Simulation summary

Task: estimate the LAK on r2SCAN geometries result for an H atom (neighbours Ga at 1.70 Å (which has 4 O), In at 2.00 Å (4 O); nearest O at 2.57 and 2.75 Å) at an O vacancy holding one H (charge +1; as H on metal; the missing O was bonded to 2 In and 1 Ga; nearest metals Ga at 1.9 Å, In at 2.1 Å, In at 2.7 Å, In at 3.5 Å and In at 3.6 Å) in am-InGaZnO₄ (remark: such values missed their lab check, which had only other elements; a learned potential made the glass).
Answer: electric quadrupole coupling constant C_Q of the ²H nucleus 0.045 MHz and electric field gradient asymmetry parameter 0.69